Calculated properties

monoclinic ZrS₃ in P2₁/m was studied in HSE06+D3(BJ), where its mean atomic volume equals 19.7 Å^3/atom.
tetragonal Pt₃Co₂ in I4/mmm was studied in MEAM (force field), where its mean atomic volume equals 13.8 Å^3/atom.
monoclinic AgCuK₄Cs₆Sb₄ in P2/m was studied in SevenNet-0 (machine-learned potential), where its mean atomic volume equals 42.7 Å^3/atom.
monoclinic SnCsSb in C2/m was studied in PBEsol, where its mean atomic volume equals 39.5 Å^3/atom.